Computed values

With EAM (force field), we obtain for ordered W0.8Mo0.2 [Fmmm] a mean atomic volume of 15.8 Å³ per atom.
Calculations on AlTe [Fm-3m] with HSE06 yield a mean atomic volume of 24.5 Å³ per atom.